PBE0-D3(BJ)/SMD//B3LYP-D4 gives the aqueous Si-N bond-breaking etch reaction between two HF molecules and the Si(NH2)F2-N(SiH3)2 cluster model of SiN_x (1 M pre-complexed etchant, +3 explicit H2O, associative route) (remark: this method missed its lab check; no saddle was found, so a constrained structure stands in for it) a Gibbs energy of the first transition state relative to the separated reactants (Si-F forms, 25 °C) of 38.3 kJ/mol.

ωB97M-V/C-PCM//B3LYP-D4 predicts that ClO⁻-driven aqueous oxidation of Si-H in the Si(OSiH3)2(SiH3)-H model cluster of native silicon oxide (3 additional explicit water molecules, 1 M etchant, stepwise oxidation) (remark: this method missed its lab check; no saddle was found, so a constrained structure stands in for it; in ωB97M-V/SMD it lies below a neighboring minimum, so is no barrier from that side) has a Gibbs energy of the first transition state relative to the separated reactants (Si-O forms, 25 °C) of 26.4 kJ/mol.